Simulation summary

## Cl6 Li2 Zr1 (P4_2/mnm)
HSE06 hybrid DFT results
calculated electronic band gap: 4.33 eV

## Cs2 I4 Mg1 (I4/mmm)
HSE06 hybrid DFT results
calculated electronic band gap: 3.56 eV